First-principles data

the reaction MoH2Cp2* → MoH2(cyclo[CCHCHCHCH])(Cp)* + H* on Mo(110) precovered with 1.7 (Cp) per nm², 1.75 nm² cell by RPBE//rev-vdW-DF2 (remark: the clean surface's value is doubtful) → ΔΔE_TS (covered − clean, each vs. gas phase) 1.01 eV
Ru(PF3)* → Ru* + PF3* on Ru(0001) with 5.9 preadsorbed P atoms per nm², surface cell area 1.02 nm² by RPBE//rev-vdW-DF2 (remark: the surface itself rearranges; the barrier may be too low, as DFT didn't follow the whole path; the clean surface's value is doubtful) → ΔΔE_TS (covered − clean, each vs. gas phase) -0.26 eV